{"formula": "Si dangling bond backed by two Si and one Ge near the SiO2/Si0.75Ge0.25(110) interface, with the Si0.75Ge0.25 strained to Si", "case": "0.8 Å into the Si0.75Ge0.25 from interface 2, total charge +1, reaction: Si-H + H in a bond of the channel → bare Si + H2", "xc": "HISS", "remark": "one path at one site in one model; an end point may not be fully relaxed; the path dips below its end; the reactants have a lower arrangement; the same calculation in HSE06 missed its lab check", "total-energy change from initial to final state [eV]": 0.26}
{"formula": "aqueous cleavage of the Si-Cl bond of Si(SiH3)3-Cl (a cluster model of silicon after a halogen's etch) by water (helped by F⁻)", "case": "1 M etchant, +3 explicit H2O, direct reaction, no adduct formed", "xc": "PBE0-D3(BJ)/SMD//B3LYP-D4", "remark": "this method missed its lab check; the change with temperature is unreliable; another of the molecules may react from a side branch more easily; rough, as its top isn't a saddle", "log₁₀(k_TST/s⁻¹) per bond (80 °C, [etchant] = 1 M)": 5.0}
{"formula": "clean (110) surface of tungsten", "case": "surface W atom (bonded to 10 W, and to Cl of the adsorbate; level with the adsorbate-free surface's top heavy atom; one of 6 alike) beside the adsorbed product of the step TiCl2* → TiCl* + Cl* (earlier: TiCl4 dissociates at its bond to Cl, then the fragment gives Cl to the face), adsorbed at an areal density of 0.88/nm²", "xc": "r2SCAN ΔSCF on r2SCAN+rVV10 geometries", "remark": "its lab check passed, but had no case like this; the product may have lower forms", "binding energy of the W 4f7/2 photoemission line (zero at the Fermi level, calibrated using one measured line) [eV]": 31.26, "W 4f7/2 CLS relative to the substrate component [eV]": -0.13, "initial-state W 4f7/2 chemical shift referenced to the substrate signal [eV]": 0.00, "W 4f7/2 final-state shift vs. the substrate line [eV]": -0.13}
{"formula": "diamond cubic Si", "sg": "Fd-3m", "case": "Al on Si's site next to interstitial C, net spin 1 μB at charge 0 and 0 μB at charge -1, in a metastable form at charge 0", "xc": "HISS + one-dimensional multiphonon theory with HSE06 coupling", "remark": "from an extrapolated curve; other routes probably dominate; such values missed their lab check badly, and real capture can be far faster", "direct non-radiative multiphonon capture cross-section for holes at 300 K, defect initially in charge state -1 [cm²]": 2.2e-23}
{"formula": "a-In–Ga–Zn–O with cation ratio In:Ga:Zn = 3:1:1", "case": "O atom (bonded to 3 In; 3.17 Å from the defect) at an O vacancy (charge 0; the missing O was bonded to 2 In and 2 Zn; nearest metals Zn at 1.4 Å, Zn at 1.5 Å, In at 2.4 Å, In at 2.6 Å and Zn at 3.6 Å)", "xc": "DFT-r2SCAN", "remark": "such values missed their lab check; a learned potential made the glass", "¹⁷O quadrupole coupling C_Q (eQV_zz/h) [MHz]": 5.10, "η (EFG)": 0.72}
{"formula": "polar orthorhombic HfO2", "sg": "Pca21, #29", "case": "point defect W_Hf, spin magnetic moments of 1 and 0 μB in charge states -5 and -6, respectively", "xc": "DD-r2SCAN", "remark": "one charge is never the lowest (negative U); the same atoms are lower as another defect; an unsure charge correction; the host itself traps this carrier about as well", "trap level Et − Ev (5-/6-) [eV]": 6.31, "trap depth Ec − Et (5-/6-) [eV]": 0.56}
{"formula": "hydroxylated α-cristobalite SiO2(101) with 4.9 single silanols per nm²", "case": "reaction O-H* + SbCl3 → O-SbCl2* + HCl (first ligand exchange), A = 1.63 nm² per surface cell", "xc": "r2SCAN+rVV10", "remark": "this method missed its lab check on barriers", "activation energy from the adsorbed state [eV]": 0.56, "apparent barrier referenced to separated reactants [eV]": -0.11, "reverse activation barrier with an intermediate as starting state [eV]": 0.16, "overall energy barrier including desorption (largest rise from any state to a later one) [eV]": 0.88}
{"formula": "the reaction SiH4* + Cl* → SiH3* + HCl* on Si-terminated tetragonal MoSi2(112) precovered with 8.1 Cl per nm²", "case": "1.24 nm² cell", "xc": "RPBE//rev-vdW-DF2", "remark": "the layer has a lower arrangement that the search missed; the barrier may be too high, as the path starts above the reactants' lowest state; the surface itself rearranges; the layer rearranges into a higher form than its reference, and a lower one may exist; may include a further rebuilding of the surface", "change in apparent activation energy relative to the clean surface, both measured from the gas phase [eV]": 2.56}